Ga-Zn-O in the amorphous phase (Ga:Zn at. ratio 5:1), O atom (bonded to 3 Ga at 1.80 to 1.88 Å), defect-free, quenched sample 4 by r2SCAN meta-GGA (remark: such values missed their lab check; a learned potential made the glass) → quadrupole coupling C_Q of ¹⁷O 4.61 MHz, field-gradient asymmetry η 0.56
Ru(0001)-p(2×2)-O (θ = 1/4, hcp sites), Cr atom (bonded to 6 C, and to 3 Ru of the surface) of intact adsorbed Cr(CO)6, coverage 0.99 per nm² by RPBE ΔSCF on r²SCAN+rVV10 geometries (remark: not checked against measurements; at best metastable, as a reacted form is lower; less sure for a transition metal in a compound) → core-level Cr 2p3/2 binding-energy shift (relative to Cr bonded to 6 C in gaseous Cr(CO)6, after adding the adsorbate-free surface's work function) -2.05 eV